DFT results

Compound  Symmetry  Functional  Mass per unit volume [g/cc]  ΔE vs. competing phases [meV/atom]  Atomization energy per atom [eV/atom]  measured
FeSbO4  Cmmm  r2SCAN+rVV10  6.07  8  4.85  FeSbO4 (rutile, P42/mnm): density = 6 g/cm³ (powder)